Simulation summary

C₅H₃ClN₂O₂ (P1, triclinic), external pressure of 4 GPa by rVV10 (remark: without LO-TO splitting) => highest optical phonon frequency at Γ 3174 cm^-1